Computed values

| Formula | Space group | Method | Remark | Result |
|---|---|---|---|---|
| Hg2ZnS2Se | P3m1, #156 | PBE | doubtful | formation energy -0.3 eV/atom |
| HfTiN2 | P-6m2, #187 | SevenNet-l3i5 (machine-learned potential) | - | shear modulus (Hill average) 127.7 GPa; Young's modulus (Hill average) 332.0 GPa; elastic constant C11 468.4 GPa; elastic constant C12 185.6 GPa; elastic constant C13 153.7 GPa; elastic constant C33 572.0 GPa |